| Crystal | Space group | System | Method | Remark | Result |
|---|---|---|---|---|---|
| hexagonal N3 Ta2 W1 | P$\bar{6}$m2, no. 187 | - | r²SCAN+SOC | - | average DOS within approximately ±0.2 eV of the Fermi level 0.334 states/eV per atom |
| ZrNi3Zn2 | P-3m1 | (10-10) surface, 7.2 Å film | MACE-MPA-0 (machine-learned potential) | - | surface energy γ 1.64 J m⁻² |
| tetragonal Cu1 Ir1 Ru1 | P4/nmm, no. 129 | (001) slab, thickness t = 10.8 Å | r²SCAN+D3(BJ)-ATM | - | surface energy γ 3.62 J m⁻² |
| Y2FeCo3 | P63/mmc | (10-10) surface, 13.2 Å film | GGA-PBEsol | - | E$_{vac}$ − E$_F$ 2.92 eV |
| monoclinic Ca1 Cr2 O6 | C2/m, no. 12 | - | PBEsol+DMFT | - | largest persistent d-electron local moment in the paramagnet 0.983 μB; maximum equal-time d-shell moment 1.802 μB |
| Sc2Rh5B2Si | P4/mbm | Al substituting for B, 1 in 8 | r²SCAN | - | unit-cell parameter a 9.140 Å; unit cell dimension c 3.148 Å; avg. dopant–NN distance (6 neighbors) 2.377 Å; volumetric strain based on volume per atom 2.156 % |
| Cu3Au-type Pd$_3$Sn | - | substitutional Pt on the Pd site, 1 out of 24 | GGA-PBEsol | - | substitution energy 0.11 eV |
| Pt6Cu5Sb | - | (001) film, about 12 Å thick (on the ordered crystal's own axes), with Au for the outermost Cu | GGA-PBEsol | - | mean nearest-neighbour (NN) spacing 2.624 Å; vertical height h between the lowest and highest atoms 11.00 Å; substituent–host NN distance in the slab 2.685 Å |
| CsB3H8 | Cmcm | neutral B vacancy (3-fold site), 72-atom cell | GGA-PBEsol | doubtful: the result may have an error that comes from the set-up or the analysis | mean radial displacement of the defect's first coordination shell (positive outward) -0.452 Å |
| monoclinic Ca1 Cu1 Te3 Y1 | P2$_1$/m, no. 11 | (010) slab, thickness t = 6.3 Å | HSE12s | - | CBM depth below vacuum 3.67 eV |
| Al₂Li₂SeTe₃ | No. 5 | - | AM05 | - | effective mass of electrons 0.35 mₑ |
| tetragonal Al3 B2 Ru4 | P4/mmm, no. 123 | - | HISS | - | average DOS within approximately ±0.4 eV of the Fermi level 0.147 states/eV per atom |
| YLuW2N6 | C2/c | - | optB88-vdW | doubtful: it includes the strain energy of another functional's geometry | alloy formation enthalpy from the C2/c parent compounds YWN$_3$ and LuWN$_3$ 12.38 meV/atom |
| orthorhombic As2 Na6 O12 Rb3 Sb1 | I222, no. 23 | - | GGA-PBEsol | - | alloy formation enthalpy from the I$\bar{4}$2m parent compounds RbNa$_2$SbO$_4$ and RbNa$_2$AsO$_4$ 3.154 meV/atom |
| Cr4AgZnTe8 | F-43m | - | GGA-PBEsol | - | V/N 25.5 Å^3/atom |
| rhombohedral Al3 B1 Ga2 N6 | R3, no. 146 | substitutional Ge on the Ga site (site 2 of 2), 1 out of 8 | GGA-PBEsol | - | substitution energy 2.81 eV |
| monoclinic Co1 O4 V1 | C2/m, no. 12 | (001) slab, thickness t = 11.8 Å | PBEsol+U | - | CBM depth below vacuum 5.31 eV |
| C1 La5 S4 | - | slab cut parallel to the (110) plane, ~13 Å slab cut parallel to the {210} planes of the cubic parent structure | r²SCAN | - | E$_{vac}$ − E$_F$ 2.26 eV |
| Ir4CuGa3 | I4/mmm | - | HISS | - | calculated VBM–CBM gap 0.00 eV |
| monoclinic As1 F6 K1 | C2/m, no. 12 | (001) slab, thickness t = 8.4 Å | GGA-PBEsol | - | surface energy γ 0.02 J m⁻² |
| Ga3 La1 Zn1 | - | slab cut parallel to the (100) plane, about 9 Å thick, with thallium in place of the outermost gallium | GGA-PBEsol | - | E$_{vac}$ − E$_F$ 3.93 eV |
| Pt3In8Ga | Pm-3m | (111) surface, 3.7 Å film | GGA-PBEsol | - | E$_{vac}$ − E$_F$ 4.14 eV |
| RbUAuTe3 | Cmcm | - | GGA-PBEsol | - | V/N 32.4 Å^3/atom |
| trigonal C8 Mo1 Si7 | P3m1, no. 156 | - | DFT-LDA | - | average DOS within approximately ±0.4 eV of the Fermi level 0.116 states/eV per atom |